Heusler Zn2AuCu
functional: PET-OMAD-S (machine-learned potential)
E_form: -0.2 eV per atom